First-principles data

Q: What does r²SCAN give for a neutral Hf vacancy (site 2 of 2) in Hf2InN (space group R3m) (28-atom cell)?
A: The average outward displacement of the defect's nearest neighbors is 0.091 Å and the largest atomic shift in the host crystal is 0.100 Å.

Task: estimate the r²SCAN result for a neutral indium vacancy defect (site 3 of 3) in In3Ga3AsSb5 (space group #156) (36-site supercell).
Answer: average outward displacement of the defect's nearest neighbors -0.474 Å and largest atomic shift in the host crystal 0.495 Å

Q: What does r²SCAN give for a neutral hafnium vacancy defect (site 2 of 3) in Hf3Nb4C2N5 (space group #8) (42-site supercell)?
A: The average outward displacement of the defect's nearest neighbors is 0.087 Å and the largest atomic shift in the host crystal is 0.197 Å.

Task: estimate the GGA-PBEsol result for a neutral titanium vacancy defect in Ti2FeIr (space group #123) (32-site supercell).
Answer: average outward displacement of the defect's nearest neighbors -0.022 Å and largest atomic shift in the host crystal 0.148 Å